r2SCAN meta-GGA predicts that Pd₈GaGe₂ (Immm, orthorhombic) has a phonon-limited resistivity at 300 K along the best direction in r2SCAN, with any correction for spin-orbit coupling of 13.21 μΩ cm.

r²SCAN+rVV10 gives the (101) surface of KSc(SO4)2 (C2/m) a surface energy of 0.47 J/m².

r2SCAN meta-GGA gives L21 Fe₂MnGe a density of 8.20 g/cm³, an energy above competing phases of 134 meV/atom, a cohesive energy of 4.10 eV/atom and a states at Fermi level of 0.58 per eV per atom.

HSE06+D3 predicts that NaTlTe (P4/nmm, tetragonal) has a calculated least direct gap of 1.62 eV, a density of 6.59 g/cm³ and an energy above competing phases of 16 meV/atom.

r2SCAN meta-GGA gives Ag₅Al₆ (C2/m, monoclinic) a net moment of 0.00 μB per atom.

HSE06 hybrid DFT predicts that BaZn(BO3)F (P-6) (carriers: both) has a complexity factor of the holes in HSE06 of 1.5, an assured complexity factor of the holes in HSE06 of 1.5 and a least vertical distance from the holes' band to the next, near its edge, in HSE06 of 0.61 eV.

r²SCAN, for the best-conducting or the mean polarisation gives Ho₄NiGa₁₂ (Im-3m, cubic) an energy of the lowest plasmon for the best-conducting or the mean polarisation of 14.60 eV.

r²SCAN, from the Fermi surface predicts that YAg₄Zn₂ (I4/mmm, tetragonal) has a mean plasma frequency of 5.35 eV.

r²SCAN+rVV10 predicts that the (010) surface of Ba5In4Te4S7 (Imm2) has a surface energy of 0.33 J/m².

r2SCAN meta-GGA predicts that TaMn3Ni12 (P4/mmm) has an energy of formation of -0.23 eV per atom.

r2SCAN meta-GGA predicts that Ca₂Mg₂As₂O (I4/mmm, tetragonal) has an energy of formation of -1.75 eV per atom.

G₀W₀@r²SCAN gives NbAu (P4/nmm, tetragonal) (start: r²SCAN) a lifetime of electrons at 2 eV by G0W0 of 5.4 fs, an inelastic mean free path of electrons at 2 eV by G0W0 of 1.5 nm, a lifetime of holes at 2 eV by G0W0 of 3.8 fs, an inelastic mean free path of holes at 2 eV by G0W0 of 1.0 nm and an inelastic mean free path of electrons at 5 eV by G0W0 of 0.9 nm.